Simulation summary

A freestanding [0001]-oriented nanowire, 0.74 nm in diameter, of Re [P63/mmc, #194] (13 atoms per unit cell) was studied in RPBE on rescaled r2SCAN geometries, where its density of states at the Fermi level equals 0.876 states/(eV atom).
Randomly distributed substitutional Hf on Ta sites in Ta [Im-3m, #229] (defect-to-lattice-site ratio 12.0:100) was studied in DFT-PBEsol, where its density of states at the Fermi level equals 1.3 states/(eV atom).
Within PBEsol on rescaled r2SCAN geometries, a free-standing 0.48 nm diameter [100] nanowire of OsAl [Pm-3m] (4 atoms per repeat, as Al2Os2) is found to have a density of states at the Fermi level of 1.42 states/(eV atom).
Randomly placed Sb atoms on Al sites in RuAl [Pm-3m] (6.1 per 100 lattice sites, or 12% of the Al sites) was studied in LDA on PBEsol geometries, where its density of states at the Fermi level equals 0.73 states/(eV atom).
A free-standing 1.16 nm thick (010) film of Cu3Al [Pmmn] (with the a axis shorter than b, 9 atomic layers, both faces Al/Cu-terminated) was studied in PBEsol on rescaled r2SCAN geometries, where its density of states at the Fermi level equals 0.272 states/(eV atom).
Within PBEsol + non-self-consistent spin-orbit coupling on rescaled r2SCAN geometries, a freestanding 0.4 nm (001) film of platinum silicide (Pt2Si) [I4/mmm, #139] (3 atomic layers, symmetric Si termination) is found to have a density of states at the Fermi level of 0.151 states/(eV atom).
Within PBEsol on rescaled r2SCAN geometries, a freestanding [110]-oriented nanowire, 0.48 nm in diameter, of molybdenum nitride (Mo2N) [I41/amd, #141] (modeled as a periodic Mo6N3 cell of 9 atoms) (remark: partly reconstructed from the ideal cut; functionals differ widely on its moments) is found to have a density of states at the Fermi level of 0.327 states/(eV atom).
Within r2SCAN on PBEsol geometries, randomly placed W atoms on Al sites in Al3Sc [Pm-3m] (12.0 per 100 lattice sites, or 16% of the Al sites) is found to have a density of states at the Fermi level of 0.43 states/(eV atom).
A freestanding [100]-oriented nanowire, 1.65 nm in diameter, of niobium arsenide (NbAs) [I41md, #109] (modeled as a periodic Nb21As21 cell of 42 atoms) was studied in PBEsol on rescaled r2SCAN geometries (remark: partly reconstructed from the ideal cut; its moments gain little, and may vanish with more k-points), where its density of states at the Fermi level equals 0.614 states/(eV atom).
Randomly placed Ir atoms on Ru sites in Ru [P63/mmc] (6.2 per 100 lattice sites) was studied in r2SCAN on PBEsol geometries, where its density of states at the Fermi level equals 0.88 states/(eV atom).
Within r2SCAN on PBEsol geometries, randomly distributed substitutional Rh on Ti sites in titanium silicide (TiSi2) [Fddd, #70] (9% of Ti sites, equivalent to 2.9 per 100 total lattice sites) is found to have a density of states at the Fermi level of 0.32 states/(eV atom).
Within DFT-PBEsol, randomly distributed substitutional Pt on Ni sites in NiAl intermetallic [Pm-3m, #221] (12% of Ni sites, equivalent to 6.1 per 100 total lattice sites) is found to have a density of states at the Fermi level of 0.38 states/(eV atom).
A freestanding 2.43 nm (010) film of hafnium silicide (HfSi2) [Cmcm, #63] (slab of 16 atomic layers cleaved to leave Si 2.10 Å above the underlying Hf plane on each face) was studied in PBEsol on rescaled r2SCAN geometries, where its density of states at the Fermi level equals 0.291 states/(eV atom).
Atomic site-swapping disorder in molybdenum silicide (MoSi2) [I4/mmm, #139] (Bragg–Williams order parameter 0.76, with 1 for perfect order and 0 for complete disorder, initialized ferromagnetically) was studied in LDA on PBEsol geometries (remark: run without spin, though such a defect may be magnetic; relaxed without spin), where its density of states at the Fermi level equals 0.30 states/(eV atom) and its energy above the perfect crystal equals 0.293 eV/atom.
Within r2SCAN on PBEsol geometries, randomly located aluminum vacancy defects (V_Al) in PtAl2 intermetallic [Fm-3m, #225] (9% of Al sites, equivalent to 5.8 per 100 total lattice sites) (remark: the lattice partly rebuilt itself on relaxing; a cell changed shape, which a film might not allow) is found to have a density of states at the Fermi level of 0.35 states/(eV atom).
Within LDA on PBEsol geometries, randomly distributed substitutional Zn on Cu sites in Cu [Fm-3m, #225] (defect-to-lattice-site ratio 5.8:100) is found to have a density of states at the Fermi level of 0.29 states/(eV atom).
Within PBEsol on rescaled r2SCAN geometries, a freestanding 0.48 nm (110) film of hafnium nitride (HfN) [Fm-3m, #225] (3-layer slab) is found to have a density of states at the Fermi level of 0.493 states/(eV atom).
Within LDA on PBEsol geometries, amorphous-phase Ni60Al15N25 (melt-quenched, ferromagnetic initial moments) (remark: some light atoms bonded to each other; a learned potential made the glass) is found to have a density of states at the Fermi level of 0.58 states/(eV atom).
Within DFT-r2SCAN, a free-standing 1.12 nm thick (10-10) film of MoP [P-6m2] (8 atomic layers, unlike faces with the top one P-terminated, with 9.7 O atoms/nm² adsorbed in an ordered layer on the top face) is found to have a density of states at the Fermi level (per atom of the conductor) of 0.442 states/(eV atom).
Within DFT-PBEsol, randomly placed Nb atoms on Al sites in CuAl2 [I4/mcm] (6.2 per 100 lattice sites, or 9% of the Al sites) is found to have a density of states at the Fermi level of 0.38 states/(eV atom).
amorphous Rh35Ta65 (melt-quenched) was studied in DFT-PBEsol (remark: a learned potential made the glass), where its density of states at the Fermi level equals 0.85 states/(eV atom).
amorphous-phase Ru30W45N25 (generated by melt quenching) was studied in DFT-PBEsol (remark: a learned potential made the glass), where its density of states at the Fermi level equals 0.59 states/(eV atom).
Within DFT-PBEsol, randomly distributed substitutional Y on Si sites in yttrium silicide (YSi) [Cmcm, #63] (12% of Si sites, equivalent to 6.2 per 100 total lattice sites) is found to have a density of states at the Fermi level of 0.68 states/(eV atom).
Randomly distributed substitutional Si on Zr sites in zirconium silicide (Zr2Si) [I4/mcm, #140] (9% of Zr sites, equivalent to 6.2 per 100 total lattice sites) was studied in LDA on PBEsol geometries, where its density of states at the Fermi level equals 0.53 states/(eV atom).